{"formula": "the gas-phase dissociative electron attachment e⁻ + Ti(vinyl)4 → Ti(vinyl)3⁻ (rearranged) + C2H3", "xc": "CCSD(T)//ωB97X-D3(BJ)", "remark": "not checked against measurements; a ground state's spin is unsure", "thermodynamic threshold (T = 0 K) [eV]": 2.30}
{"formula": "gas-phase ion-pair formation e⁻ + MoOCl(OiPr) → MoOCl⁻ + OiPr⁺ (rearranged) + e⁻", "xc": "CCSD(T)//ωB97X-D3(BJ)", "remark": "not checked against measurements; some of this molecule's thresholds have a large triples correction; a ground state's spin is unsure", "thermodynamic threshold (T = 0 K) [eV]": 8.45}
{"formula": "gas-phase dissociative ionization e⁻ + SnH3(SMe) → SnH3 + SMe⁺ (rearranged) + 2 e⁻", "xc": "ωB97M-V//ωB97X-D3(BJ)", "remark": "not checked against measurements", "thermodynamic threshold (T = 0 K) [eV]": 10.74}
{"formula": "gas-phase ion-pair formation e⁻ + ZrH(vinyl)3 → ZrH(vinyl)2⁺ + C2H3⁻ + e⁻", "xc": "B2GP-PLYP-D3(BJ)//ωB97X-D3(BJ)", "remark": "not checked against measurements", "thermodynamic threshold (T = 0 K) [eV]": 9.07}
{"formula": "gas-phase ion-pair formation e⁻ + NiMe2(cod) → NiMe2⁻ + cod⁺ + e⁻", "case": "cod: 1,5-cyclooctadiene", "xc": "B2GP-PLYP-D3(BJ)//ωB97X-D3(BJ)", "remark": "not checked against measurements; spin-contaminated", "thermodynamic threshold (T = 0 K) [eV]": 9.15}
{"formula": "the gas-phase dissociative ionization e⁻ + PdF(acac) → Pd(acac)⁺ + F + 2 e⁻", "case": "acac: acetylacetonato", "xc": "PBE0-D3(BJ)//ωB97X-D3(BJ)", "remark": "not checked against measurements", "thermodynamic threshold (T = 0 K) [eV]": 10.93}
{"formula": "gas-phase dissociative electron attachment e⁻ + MnCp(CO)2(PF3) → MnCp(CO)2 + PF3⁻", "xc": "B2GP-PLYP-D3(BJ)//ωB97X-D3(BJ)", "remark": "not checked against measurements; the double hybrid and the other functionals disagree; a ground state's spin is unsure; spin-contaminated", "thermodynamic threshold (T = 0 K) [eV]": 3.69}
{"formula": "gas-phase dissociative electron attachment e⁻ + ZrCl2(NEtMe) → ZrCl(NEtMe)⁻ + Cl", "xc": "CCSD(T)//ωB97X-D3(BJ)", "remark": "not checked against measurements", "thermodynamic threshold (T = 0 K) [eV]": 4.48}